Simulation summary

Task: estimate the DFT (r2SCAN) result for MnNb2Te4 (space group No. 12).
Answer: formation energy -0.6 eV/atom

Q: What does DFT (r2SCAN) give for BaPt2Al2 (space group P21/c)?
A: The formation energy is -1.0 eV/atom.

Task: estimate the r2SCAN+rVV10 result for K3Pu2HfSe6 (space group C2/m).
Answer: formation energy -1.7 eV/atom

Q: What does DFT (r2SCAN) give for LaScFe2Ge2C (space group No. 8)?
A: The formation energy is -0.5 eV/atom.

Q: What does DFT (r2SCAN) give for NiPt12Cu3 (space group No. 123)?
A: The formation energy is -0.1 eV/atom.

Q: What does r2SCAN+rVV10 give for LiLuCl4 (space group No. 13)?
A: The formation energy is -2.5 eV/atom.

Task: estimate the r2SCAN+rVV10 result for K2U2HfTe6 (space group No. 12).
Answer: formation energy -1.1 eV/atom

Q: What does DFT (r2SCAN) give for Pd5PtAg6 (space group Immm)?
A: The formation energy is 0.0 eV/atom.

Q: What does r2SCAN+U give for TiNb3(PO4)6 (space group No. 1)?
A: The formation energy is -2.8 eV/atom.

Q: What does DFT (r2SCAN) give for Ca4Rh2Zn3 (space group C2/m)?
A: The formation energy is -0.4 eV/atom.

Task: estimate the r2SCAN+rVV10 result for Sr2Au5Sb3 (space group No. 72).
Answer: formation energy -0.5 eV/atom

Task: estimate the r2SCAN+rVV10 result for K3Bi2NpS6 (space group No. 12).
Answer: formation energy -1.3 eV/atom

Task: estimate the r2SCAN+rVV10 result for KSe2I4 (space group No. 1).
Answer: formation energy -0.4 eV/atom

Q: What does DFT (r2SCAN) give for Cu5AgZn6 (space group No. 65)?
A: The formation energy is -0.1 eV/atom.

Q: What does DFT (r2SCAN) give for Ni15Al4Sb (space group No. 123)?
A: The formation energy is -0.4 eV/atom.

Q: What does DFT (r2SCAN) give for TiFeRh6 (space group P4/mmm)?
A: The formation energy is -0.4 eV/atom.

Q: What does DFT (r2SCAN) give for MnCu4Al (space group No. 65)?
A: The formation energy is -0.2 eV/atom.

Task: estimate the DFT (r2SCAN) result for CaLaCuGe3 (space group No. 69).
Answer: formation energy -0.7 eV/atom

Q: What does r2SCAN+U give for K2PuBr5 (space group No. 62)?
A: The formation energy is -2.0 eV/atom.

Task: estimate the r2SCAN+rVV10 result for BaLa3S4 (space group No. 194).
Answer: formation energy -2.4 eV/atom

Task: estimate the DFT (r2SCAN) result for Mn2Fe4Ge2C (space group No. 69).
Answer: formation energy 0.0 eV/atom

Q: What does DFT (r2SCAN) give for La4Mg5Ge6 (space group No. 36)?
A: The formation energy is -0.7 eV/atom.

Task: estimate the DFT (r2SCAN) result for Ba3Rh7Zn2 (space group No. 166).
Answer: formation energy -0.3 eV/atom

Q: What does r2SCAN+U give for BaSrNi4V4O16 (space group No. 120)?
A: The formation energy is -2.3 eV/atom.

Task: estimate the DFT (r2SCAN) result for Cs4TlPb3F12 (space group No. 229).
Answer: formation energy -2.6 eV/atom

Q: What does DFT (r2SCAN) give for Ti2Ni2RhIrGa2 (space group No. 115)?
A: The formation energy is -0.7 eV/atom.

Q: What does DFT (r2SCAN) give for Zr3Fe8In (space group No. 160)?
A: The formation energy is -0.2 eV/atom.

Q: What does DFT (r2SCAN) give for ScZrFeRu (space group No. 216)?
A: The formation energy is -0.3 eV/atom.

Q: What does r2SCAN+U give for BaCoPuO5 (space group C2/c)?
A: The formation energy is -2.6 eV/atom.

Task: estimate the DFT (r2SCAN) result for Y3Al4Sn2 (space group No. 189).
Answer: formation energy -0.5 eV/atom

Q: What does DFT (r2SCAN) give for KIn3 (space group No. 63)?
A: The formation energy is -0.2 eV/atom.

Q: What does DFT (r2SCAN) give for CsScSnF6 (space group No. 143)?
A: The formation energy is -3.3 eV/atom.